Calculated properties

Calculations on the (11-20) surface of InHf6N (R-3) (12.6 Å film) with PBEsol yield a work function of 3.68 eV.
With HSE06, we obtain for the (100) surface of In3Mg2Ca3 (Immm) (11.7 Å film) a work function of 3.51 eV.
Calculations on the (0001) surface of Ni3Au2In2 (R-3m) (6.7 Å film) with PBEsol yield a work function of 4.71 eV.
With HSE06, we obtain for a (001) film of AuIn (about 13 Å thick, with Pd for the outermost In) a work function of 4.55 eV.
With r2SCAN+SOC, we obtain for the (010) surface of SrRu2Ge2 (Fddd) (7.8 Å film) a work function of 4.11 eV.
With vdW-DF, we obtain for the (110) surface of InCoIrSc (F-43m) (8.9 Å film) a work function of 3.95 eV.
With AM05, we obtain for a (111) thin film of WNb (about 7 Å thick) a work function of 2.92 eV.
Calculations on a (001) thin film of ordered ScTa0.5Nb0.5Ge (about 15 Å thick, with Ti for the outermost Sc) with r2SCAN (remark: doubtful) yield a work function of 3.53 eV.
With r2SCAN, we obtain for the (110) surface of Pd3Co (P4/mmm) (5.7 Å film) a work function of 4.86 eV.
Calculations on the (100) surface of Ru2Si (C2/m) (9.7 Å film) with PBEsol yield a work function of 4.25 eV.
With BEEF-vdW, we obtain for the (110) surface of Nb2LaO6 (C2/m) (11.0 Å film) a work function of 3.62 eV.
With LDA, we obtain for the (110) surface of CoY3Te (P21/m) (3.5 Å film) a work function of 2.98 eV.
Calculations on a (010) thin film of manganese tetraboride (about 11 Å thick) with r2SCAN (remark: doubtful) yield a work function of 5.79 eV.
Calculations on a (001) thin film of Sc3GeS2 (about 11 Å thick ({110} on the underlying cubic axes), with Ga for the outermost Sc) with r2SCAN yield a work function of 4.98 eV.
Calculations on the (100) surface of CuPdPtHf (I-4m2) (4.0 Å film) with PBEsol yield a work function of 4.57 eV.
Calculations on the (110) surface of AlPt2Mn (P4/mmm) (16.1 Å film) with r2SCAN (remark: not the ground state) yield a work function of 4.71 eV.
Calculations on the (101) surface of Nb5Se4 (I4/m) (6.4 Å film) with SG4 yield a work function of 3.71 eV.
Calculations on the (010) surface of Ag5Au6Ge (C2/m) (4.3 Å film) with HSE06 yield a work function of 4.47 eV.
With BEEF-vdW, we obtain for the (11-20) surface of Y4SeS2 (R-3m) (3.8 Å film) a work function of 3.12 eV.
Calculations on the (010) surface of Al3NiY (Pnma) (6.0 Å film) with rev-vdW-DF2 yield a work function of 4.17 eV.
Calculations on the (100) surface of Ir2Ca3B (C2/c) (9.0 Å film) with r2SCAN yield a work function of 3.09 eV.
Calculations on the (010) surface of Sr2PdAuIn4 (Amm2) (4.6 Å film) with r2SCAN+SOC yield a work function of 3.34 eV.
With LDA, we obtain for a neutral vacant Y site (VY) in a sheet of Y2GeCl2 (45-atom cell) (remark: doubtful) a work function of 4.73 eV.
Calculations on the (10-10) surface of IrMn5 (P-62m) (15.1 Å film) with HISS yield a work function of 4.47 eV.
With HSE06, we obtain for the (110) surface of Ir5Ti4Sc (P4/mmm) (4.2 Å film) a work function of 4.24 eV.
With HSE06, we obtain for the (110) surface of ZnRuSc4 (P4/mmm) (9.1 Å film) a work function of 3.73 eV.
Calculations on the (10-10) surface of GaNiPtSc (P63mc) (3.6 Å film) with r2SCAN yield a work function of 3.74 eV.
With r2SCAN, we obtain for a (100) thin film of Ni3Ru4 (about 8 Å thick ({221} on the underlying cubic axes), with Ir for the outermost Ru) a work function of 4.85 eV.
Calculations on the (100) surface of Zn2Ca2Sr (I4/mmm) (9.8 Å film) with TM yield a work function of 2.78 eV.
Calculations on the (001) surface of HfAg (P4/nmm) (13.1 Å film) with rev-vdW-DF2 yield a work function of 4.25 eV.
Calculations on the (001) surface of Pt4BaB4 (I4/m) (3.5 Å film) with r2SCAN+SOC yield a work function of 3.63 eV.
With vdW-DF2, we obtain for the (100) surface of NiMg4O5 (C2/m) (4.3 Å film) a work function of 4.62 eV.